Computed values

formula, space group, case, method, remark, result
BaPd4B, No. 62, "Pt dopant on a Pd site (Pt(Pd)) (11-fold site), site fraction 1/16", HSE06, -, density of states within about 0.4 eV of the Fermi level 0.229 states/eV per atom
InAl3As2Sb2, No. 156, "(11-20)-oriented surface, thickness t = 10.6 Å", SCAN, -, electron affinity 3.9 eV
TaMo4, No. 139, "W dopant on a Mo site (W(Mo)) (8-fold site), site fraction 1/20", r2SCAN, -, substitution energy 0.0 eV
PdCu2In, P4/mmm, -, r2SCAN, -, density of states within about 0.4 eV of the Fermi level 0.354 states/eV per atom
NbReS2Te2, No. 44, "(110)-oriented surface, thickness t = 10.2 Å", r2SCAN, doubtful: it includes the strain energy of another functional's geometry, surface energy 0.4 J/m2
cubic Y2O3, Ia-3, "Sn substituting for Y (site 1 of 2), 1 in 16", r2SCAN, -, lattice constant a 10.61 Å; mean distance from the doped site to its 6 nearest neighbours 2.269 Å; change in volume per atom -0.139 %
Hf2SnS6, No. 162, -, PET-OMat-S+D3(BJ) (machine-learned potential), -, energy of formation -1.3 eV/atom
Ni4CuRhAl8, No. 65, -, r2SCAN, -, volume 14 Å³/atom
LaZn3In, C2/m, "Ga substituting for Zn (4-fold site), 1 in 18", PBEsol, -, substitution energy -0.5 eV
V2WMo2, No. 166, "(10-11)-oriented surface, thickness t = 7.2 Å", r2SCAN+rVV10, -, work function 3.7 eV
Sr2Ag2ZrS5, C2/m, "(010) surface, 3.9 Å film", HSE06, -, electron affinity 2.6 eV
Zr6SiSb2, No. 157, "neutral Sb on the Zr site (Sb(Zr)) (11-fold site), 27 atoms/cell", r2SCAN+SOC, "doubtful: the average over energy may be far from the value at the Fermi level itself, and can even change the other way", density of states within about 0.4 eV of the Fermi level 0.513 states/eV per atom
Au4AgCu2, No. 55, "Pd dopant on an Au site (Pd(Au)) (12-fold site), site fraction 1/16", r2SCAN, -, density of states within about 0.4 eV of the Fermi level 0.298 states/eV per atom
Ni3Sn2Sb2, No. 1, "neutral Sb on the Sn site (Sb(Sn)) (6-fold site), 35-atom supercell, elemental reference states", r2SCAN, -, defect formation energy 0.2 eV
Ti2Ir6B, Fm-3m, "neutral B vacancy, 36-atom cell, from the pure elements", HSE06, doubtful: it includes the strain energy of another functional's geometry, defect formation energy 0.6 eV
β-tungsten disilicide, -, "As dopant on a Si site (As(Si)), x_As = 16.7%", r2SCAN, -, lattice constant a 4.618 Å; lattice constant c 6.737 Å; mean distance from the doped site to its 10 nearest neighbours 2.661 Å; change in volume per atom 3.637 %